At the rev-vdW-DF2 level, the reaction CH3NCH2* → CH3NCH* + H* on Si/Ti-terminated C54-TiSi2(131) (axes a < b < c) (remark: not checked against measurements) shows a Δ<sub>r</sub>E for separately adsorbed species of 0.11 eV.
According to rev-vdW-DF2 on r2SCAN+rVV10 geometries, the reaction Si-Si + HF → Si-F + H-Si of one molecule with one Si-Si bond in amorphous Si<sub>44</sub>O<sub>66</sub> (SiOₓ, x = 1.5) (at one 2.42 Å Si–Si bond selected for a low-lying TS, attacked centre linked to 2 O and 2 Si, leaving centre to 2 O and 2 Si with its back bonds at 101°, 105° and 125° to that bond) (remark: the same calculation in r2SCAN+rVV10 missed its lab check on reaction energies; the glass is a bond-switching model) has a net reaction energy E<sub>rxn</sub> (reference: molecule in vacuum and empty glass matrix, negative values favorable) of -1.59 eV.